First-principles data

Compound; Space group; System; Theory; Remark; Result
trigonal LiTi3Se6; P-3m1; -; r2SCAN+rVV10; -; "closest Ti–Se contact distance 2.54 Å; closest Li–Se contact distance 2.67 Å"
monoclinic Y4Al4O11; Pm; -; DFT-r2SCAN; -; mean LO phonon frequency ωLO 74 meV
monoclinic NiPSe3; C2/m; calculated at 600 K; r2SCAN+rVV10; -; "lattice heat conductivity 3.7 W/mK; isotopically pure lattice thermal conductivity 3.7 W/mK; lattice thermal conductivity of a polycrystal with 100 nm grains 2.7 W/mK; thermal diffusivity of the lattice 2.0 mm²/s; isochoric heat capacity Cv 1.88 MJ/(m³ K); anharmonic linewidth/frequency (heat-capacity-weighted, %) 3.0"
Ba3Fe2WO9; P63mc; at 300 K; r2SCAN+U; -; "upper cut-off frequency enclosing 50% of the integrated spectral thermal conductivity κ(ω) for 100 nm grains 62 cm⁻¹; upper cut-off frequency enclosing 90% of the integrated spectral thermal conductivity κ(ω) for 100 nm grains 195 cm⁻¹"
rhombohedral TlTmS2; R-3m; free carriers (electrons); DFT-HSE06; -; "Seebeck coefficient (1e+18 cm⁻³ doping, 300 K) -566 μV/K; Seebeck coefficient (1e+19 cm⁻³ doping, 300 K) -368 μV/K; Seebeck coefficient (1e+20 cm⁻³ doping, 300 K) -180 μV/K; Seebeck coefficient (1e+21 cm⁻³ doping, 300 K) -49 μV/K"
Bi2OSe2; Cmc21; -; r2SCAN+SOC; The undoped crystal's own electrons and holes change the coefficient by 10 μV/K or more up to 10¹⁸ per cm³ at 600 K and up to 10¹⁹ at 900 K, and the second set's often at heavier doping and lower temperature too. Those values, of which some even have their sign reversed, hang on the gap, and on giving electrons and holes the same relaxation time. r2SCAN usually makes a gap too narrow. HSE06 gives these bands a gap of 0.79 eV; "Sc (undoped, 300 K) -325 μV/K; Sc (undoped, 600 K) -113 μV/K; Sc (undoped, 900 K) -51 μV/K"
orthorhombic RhPO4; Imma; -; DFT-r2SCAN; -; "average Rh vibrational frequency ωav 258 cm⁻¹; average P vibrational frequency ωav 621 cm⁻¹; average O vibrational frequency ωav 544 cm⁻¹"
tetragonal BaLaScO4; I4mm; -; DFT-r2SCAN; signs depend on the cell's orientation; "frequency-doubling coefficient d31 -2.36 pm/V; frequency-doubling coefficient d33 -1.97 pm/V"